Computed values

compound	symmetry	system	functional	remark	ΔQ (+3/+2) [amu^½ Å]	largest shift in atomic position between the relaxed +3 and +2 charge states [angstrom]
monoclinic HfO2	P21/c	Br on O's site, on the O site with 3 Hf neighbours at a mean 2.08 Å, net spin 0 μB at charge +3 and 1 μB at charge +2	DD-r2SCAN	it has rearranged away from the named sites; one charge is never the lowest (negative U)	7.19	0.58